We ran r2SCAN+SOC on AlMnSi (space group I4mm, no. 107) (remark: The undoped crystal's own electrons and holes change the coefficient by 10 μV/K or more up to 10¹⁸ per cm³ at 600 K and up to 10¹⁹ at 900 K, and the second set's often at heavier doping and lower temperature too. Those values, of which some even have their sign reversed, hang on the gap, and on giving electrons and holes the same relaxation time. HSE06 gives these bands a gap of 2.00 eV) and found that its thermoelectric power of the undoped crystal at 600 K with density-of-states scattering is 272 uV/K and its thermoelectric power of the undoped crystal at 900 K with density-of-states scattering is 140 uV/K.

We ran HSE06+SOC on Ir2SrP2 (space group P3221, no. 154) and found that its thermoelectric power of the undoped crystal at 300 K with density-of-states scattering is -180 uV/K, its thermoelectric power of the undoped crystal at 600 K with density-of-states scattering is -109 uV/K and its thermoelectric power of the undoped crystal at 900 K with density-of-states scattering is -90 uV/K.

We ran r2SCAN+SOC on CoAsS (space group P213, no. 198) (remark: The undoped crystal's own electrons and holes change the coefficient by 10 μV/K or more up to 10¹⁸ per cm³ at 900 K, and the second set's often at heavier doping and lower temperature too. Those values hang on the gap, and on giving electrons and holes the same relaxation time. r2SCAN usually makes a gap too narrow. HSE06 gives these bands a gap of 1.72 eV) and found that its thermoelectric power of the undoped crystal at 600 K with density-of-states scattering is 797 uV/K and its thermoelectric power of the undoped crystal at 900 K with density-of-states scattering is 450 uV/K.

We ran r2SCAN+SOC on Ag(C4H4N2)(NO2) (space group C2/c, no. 15) and found that its thermoelectric power of the undoped crystal at 900 K with density-of-states scattering is -750 uV/K.

We ran HSE06+SOC on Ga2Cu2TeSe3 (space group C2, no. 5) and found that its thermoelectric power of the undoped crystal at 900 K with density-of-states scattering is -684 uV/K.

When SnAg2BaSe4 (space group I222, no. 23) is calculated with HSE06+SOC, the thermoelectric power of the undoped crystal at 600 K with density-of-states scattering is -264 uV/K and the thermoelectric power of the undoped crystal at 900 K with density-of-states scattering is -109 uV/K.

We ran HSE06+SOC on Al2GaAs3 (space group Cc, no. 9) and found that its thermoelectric power of the undoped crystal at 900 K with density-of-states scattering is -341 uV/K.

We ran r2SCAN+SOC on InBiSe2 (space group C2/m, no. 12) (remark: The undoped crystal's own electrons and holes change the coefficient by 10 μV/K or more up to 10²⁰ per cm³ at 300 K, up to 10²⁰ at 600 K and up to 10²⁰ at 900 K, and the second set's often at heavier doping and lower temperature too. Those values hang on the overlap, and on giving electrons and holes the same relaxation time. r2SCAN can close a real gap. HSE06 gives these bands no gap) and found that its thermoelectric power of the undoped crystal at 300 K with density-of-states scattering is -17 uV/K, its thermoelectric power of the undoped crystal at 600 K with density-of-states scattering is -25 uV/K and its thermoelectric power of the undoped crystal at 900 K with density-of-states scattering is -22 uV/K.

We ran HSE06+SOC on TeSe3O (space group P1, no. 1) and found that its thermoelectric power of the undoped crystal at 900 K with density-of-states scattering is 714 uV/K.

We ran r2SCAN+SOC on Sc2Pd2O7 (space group Fd-3m, no. 227) and found that its thermoelectric power of the undoped crystal at 900 K with density-of-states scattering is -948 uV/K.

When Ag2Ba3Te4 (space group C2/m, no. 12) is calculated with r2SCAN+SOC, the thermoelectric power of the undoped crystal at 900 K with density-of-states scattering is -371 uV/K.

We ran r2SCAN+SOC on PdAg2S (space group Cmcm) (remark: The undoped crystal's own electrons and holes change the coefficient by 10 μV/K or more up to 10²¹ per cm³ at 300 K, up to 10²¹ at 600 K and up to 10²¹ at 900 K, and the second set's often at heavier doping and lower temperature too. Those values, of which some even have their sign reversed, hang on the overlap, and on giving electrons and holes the same relaxation time. r2SCAN can close a real gap. HSE06 gives these bands no gap) and found that its thermoelectric power of the undoped crystal at 300 K with density-of-states scattering is 6 uV/K, its thermoelectric power of the undoped crystal at 600 K with density-of-states scattering is 9 uV/K and its thermoelectric power of the undoped crystal at 900 K with density-of-states scattering is 7 uV/K.

When Ag2GaBO4 (space group I-4) is calculated with r2SCAN+SOC (remark: The undoped crystal's own electrons and holes change the coefficient by 10 μV/K or more up to 10¹⁸ per cm³ at 600 K and up to 10¹⁹ at 900 K, and the second set's often at heavier doping and lower temperature too. Those values, of which some even have their sign reversed, hang on the gap, and on giving electrons and holes the same relaxation time. r2SCAN usually makes a gap too narrow. HSE06 gives these bands a gap of 2.03 eV), the thermoelectric power of the undoped crystal at 600 K with density-of-states scattering is -658 uV/K and the thermoelectric power of the undoped crystal at 900 K with density-of-states scattering is -418 uV/K.

When GaMgAgTe3 (space group Cm, no. 8) is calculated with HSE06+SOC, the thermoelectric power of the undoped crystal at 600 K with density-of-states scattering is -699 uV/K and the thermoelectric power of the undoped crystal at 900 K with density-of-states scattering is -442 uV/K.

We ran r2SCAN+SOC on SmTe2 (space group P4/nmm, no. 129) (remark: The undoped crystal's own electrons and holes change the coefficient by 10 μV/K or more up to 10²⁰ per cm³ at 300 K, up to 10²¹ at 600 K and up to 10²¹ at 900 K, and the second set's often at heavier doping and lower temperature too. Those values hang on the overlap, and on giving electrons and holes the same relaxation time. r2SCAN can close a real gap) and found that its thermoelectric power of the undoped crystal at 300 K with density-of-states scattering is 8 uV/K, its thermoelectric power of the undoped crystal at 600 K with density-of-states scattering is 10 uV/K and its thermoelectric power of the undoped crystal at 900 K with density-of-states scattering is 13 uV/K.

We ran HSE06+SOC on SnHgCu2SeS3 (space group Cm, no. 8) and found that its thermoelectric power of the undoped crystal at 600 K with density-of-states scattering is -492 uV/K and its thermoelectric power of the undoped crystal at 900 K with density-of-states scattering is -316 uV/K.

When Ag3PO4 (space group Pmn21, no. 31) is calculated with r2SCAN+SOC (remark: The undoped crystal's own electrons and holes change the coefficient by 10 μV/K or more up to 10¹⁹ per cm³ at 600 K and up to 10²⁰ at 900 K, and the second set's often at heavier doping and lower temperature too. Those values, of which some even have their sign reversed, hang on the gap, and on giving electrons and holes the same relaxation time. r2SCAN usually makes a gap too narrow. HSE06 gives these bands a gap of 1.85 eV), the thermoelectric power of the undoped crystal at 600 K with density-of-states scattering is -523 uV/K and the thermoelectric power of the undoped crystal at 900 K with density-of-states scattering is -344 uV/K.

When PdSe (space group P42/m, no. 84) is calculated with r2SCAN+SOC (remark: The undoped crystal's own electrons and holes change the coefficient by 10 μV/K or more up to 10²⁰ per cm³ at 300 K, up to 10²¹ at 600 K and up to 10²¹ at 900 K, and the second set's often at heavier doping and lower temperature too. Those values, of which some even have their sign reversed, hang on the overlap, and on giving electrons and holes the same relaxation time. r2SCAN can close a real gap. HSE06 gives these bands a gap of 0.29 eV), the thermoelectric power of the undoped crystal at 300 K with density-of-states scattering is -92 uV/K, the thermoelectric power of the undoped crystal at 600 K with density-of-states scattering is -71 uV/K and the thermoelectric power of the undoped crystal at 900 K with density-of-states scattering is -57 uV/K.

When Be2MgP2 (space group P-3m1, no. 164) is calculated with HSE06+SOC, the thermoelectric power of the undoped crystal at 600 K with density-of-states scattering is -794 uV/K and the thermoelectric power of the undoped crystal at 900 K with density-of-states scattering is -570 uV/K.

We ran r2SCAN+SOC on ordered InAs0.25P0.75 (space group P-43m, no. 215) (remark: The undoped crystal's own electrons and holes change the coefficient by 10 μV/K or more up to 10¹⁸ per cm³ at 900 K, and the second set's often at heavier doping and lower temperature too. Those values hang on the gap, and on giving electrons and holes the same relaxation time. r2SCAN usually makes a gap too narrow. HSE06 gives these bands a gap of 1.10 eV) and found that its thermoelectric power of the undoped crystal at 600 K with density-of-states scattering is -630 uV/K and its thermoelectric power of the undoped crystal at 900 K with density-of-states scattering is -405 uV/K.

When PtLa2O4 (space group Cmce, no. 64) is calculated with r2SCAN+SOC (remark: The undoped crystal's own electrons and holes change the coefficient by 10 μV/K or more up to 10¹⁸ per cm³ at 600 K and up to 10²⁰ at 900 K, and the second set's often at heavier doping and lower temperature too. Those values, of which some even have their sign reversed, hang on the gap, and on giving electrons and holes the same relaxation time. r2SCAN usually makes a gap too narrow. HSE06 gives these bands a gap of 1.76 eV), the thermoelectric power of the undoped crystal at 600 K with density-of-states scattering is -555 uV/K and the thermoelectric power of the undoped crystal at 900 K with density-of-states scattering is -410 uV/K.

When B20 OsSi is calculated with HSE06+SOC, the thermoelectric power of the undoped crystal at 600 K with density-of-states scattering is 511 uV/K and the thermoelectric power of the undoped crystal at 900 K with density-of-states scattering is 349 uV/K.

When KNbS2 (space group P63/mmc) is calculated with r2SCAN+SOC (remark: The undoped crystal's own electrons and holes change the coefficient by 10 μV/K or more up to 10¹⁸ per cm³ at 900 K, and the second set's often at heavier doping and lower temperature too. Those values hang on the gap, and on giving electrons and holes the same relaxation time. r2SCAN usually makes a gap too narrow. HSE06 gives these bands a gap of 1.29 eV), the thermoelectric power of the undoped crystal at 600 K with density-of-states scattering is 769 uV/K and the thermoelectric power of the undoped crystal at 900 K with density-of-states scattering is 498 uV/K.

When InS (space group Pnnm, no. 58) is calculated with r2SCAN+SOC, the thermoelectric power of the undoped crystal at 900 K with density-of-states scattering is -621 uV/K.

When half-Heusler SnNiZr is calculated with r2SCAN+SOC (remark: The undoped crystal's own electrons and holes change the coefficient by 10 μV/K or more up to 10¹⁸ per cm³ at 600 K and up to 10²⁰ at 900 K, and the second set's often at heavier doping and lower temperature too. Those values, of which some even have their sign reversed, hang on the gap, and on giving electrons and holes the same relaxation time. HSE06 gives these bands a gap of 0.58 eV), the thermoelectric power of the undoped crystal at 300 K with density-of-states scattering is -603 uV/K, the thermoelectric power of the undoped crystal at 600 K with density-of-states scattering is -324 uV/K and the thermoelectric power of the undoped crystal at 900 K with density-of-states scattering is -245 uV/K.

We ran HSE06+SOC on Sr2Sb2O2Se3 (space group C2/m, no. 12) and found that its thermoelectric power of the undoped crystal at 600 K with density-of-states scattering is 353 uV/K and its thermoelectric power of the undoped crystal at 900 K with density-of-states scattering is 290 uV/K.

When BiSbTe (space group Pnma, no. 62) is calculated with HSE06+SOC, the thermoelectric power of the undoped crystal at 300 K with density-of-states scattering is 32 uV/K, the thermoelectric power of the undoped crystal at 600 K with density-of-states scattering is 6 uV/K and the thermoelectric power of the undoped crystal at 900 K with density-of-states scattering is -11 uV/K.

We ran r2SCAN+SOC on Bi2Ca2Se5 (space group P-3m1, no. 164) (remark: The undoped crystal's own electrons and holes change the coefficient by 10 μV/K or more up to 10¹⁸ per cm³ at 600 K and up to 10¹⁹ at 900 K, and the second set's often at heavier doping and lower temperature too. Those values, of which some even have their sign reversed, hang on the gap, and on giving electrons and holes the same relaxation time. r2SCAN usually makes a gap too narrow. HSE06 gives these bands a gap of 0.72 eV) and found that its thermoelectric power of the undoped crystal at 300 K with density-of-states scattering is -570 uV/K, its thermoelectric power of the undoped crystal at 600 K with density-of-states scattering is -291 uV/K and its thermoelectric power of the undoped crystal at 900 K with density-of-states scattering is -193 uV/K.

When SnInAuSe3 (space group Cmcm, no. 63) is calculated with r2SCAN+SOC (remark: The undoped crystal's own electrons and holes change the coefficient by 10 μV/K or more up to 10¹⁹ per cm³ at 600 K and up to 10¹⁹ at 900 K, and the second set's often at heavier doping and lower temperature too. Those values hang on the gap, and on giving electrons and holes the same relaxation time. r2SCAN usually makes a gap too narrow. HSE06 gives these bands a gap of 0.63 eV), the thermoelectric power of the undoped crystal at 300 K with density-of-states scattering is 96 uV/K, the thermoelectric power of the undoped crystal at 600 K with density-of-states scattering is 86 uV/K and the thermoelectric power of the undoped crystal at 900 K with density-of-states scattering is 97 uV/K.

We ran HSE06+SOC on PtBa2O3 (space group Immm, no. 71) and found that its thermoelectric power of the undoped crystal at 900 K with density-of-states scattering is -822 uV/K.

When ordered BaTe0.5Se1.5 (space group Immm, no. 71) is calculated with r2SCAN+SOC (remark: The undoped crystal's own electrons and holes change the coefficient by 10 μV/K or more up to 10²¹ per cm³ at 300 K, up to 10²¹ at 600 K and up to 10²¹ at 900 K, and the second set's often at heavier doping and lower temperature too. Those values, of which some even have their sign reversed, hang on the overlap, and on giving electrons and holes the same relaxation time. r2SCAN can close a real gap. HSE06 gives these bands no gap), the thermoelectric power of the undoped crystal at 300 K with density-of-states scattering is -5 uV/K, the thermoelectric power of the undoped crystal at 600 K with density-of-states scattering is -11 uV/K and the thermoelectric power of the undoped crystal at 900 K with density-of-states scattering is -22 uV/K.

We ran HSE06+SOC on half-Heusler IrNbGe and found that its thermoelectric power of the undoped crystal at 900 K with density-of-states scattering is -701 uV/K.